Computed values

rev-vdW-DF2 run on reaction of adsorbed MoOCl3 with adsorbed Zn to give adsorbed MoOCl2 and adsorbed ZnCl on Mo(110) pre-covered with 14.3 Zn atoms per nm², supercell area of 1.12 nm² finished: Mo-Cl distance in the transition state (breaking bond) = 3.24 Å, Cl-Zn distance in the transition state (forming bond) = 2.68 Å, magnitude of the transition state's imaginary frequency (rigid slab) = 91 cm-1, net Bader charge on the adsorbate in the transition state = -0.88 e, zero-point correction to the forward barrier = -0.01 eV